| crystal | system | theory | H-Te bond distance at the defect in the 64-site cell with one k-point [angstrom] |
|---|---|---|---|
| ZnTe | interstitial hydrogen, trigonal C_3v center, charge q = +1 | PBEsol at r²SCAN's lattice | 1.709 |
| CdTe | interstitial hydrogen adjacent to a cadmium monovacancy, trigonal C_3v center, charge q = -1 | PBEsol at r²SCAN's lattice | 1.688 |